r²SCAN run on dicalcium germanide (space group Fm-3m) finished: K0 = 38 GPa
r²SCAN run on Fe3Al2 (space group Pmmm), (101)-oriented surface finished: surface formation energy = 1.70 J/m^2
r²SCAN run on CaBe8N6 (space group C2/m) finished: decomposition energy (negative if stable) = 59 meV atom⁻¹
PBEsol run on SrCa3LuYHf8Cu3Te6 (space group I4/mmm) finished: shear modulus G = 30 GPa, Young's modulus = 78 GPa
r2SCAN+rVV10 run on perovskite CsCaH3 (space group Pm-3m) finished: heat of formation = -0.54 eV/atom
r2SCAN+rVV10 run on Y8MgCd3Se16 (space group P-4m2) finished: K0 = 59 GPa
r²SCAN run on CeSiO (space group Cmcm) finished: K0 = 65 GPa
r²SCAN run on Pt5Cd2AlSi7 (space group R3m) finished: density = 9.29 g cm⁻³, decomposition energy (negative if stable) = 17 meV atom⁻¹, atomization energy per atom = 4.98 eV/atom, total DOS at the Fermi energy = 0.26 per eV per atom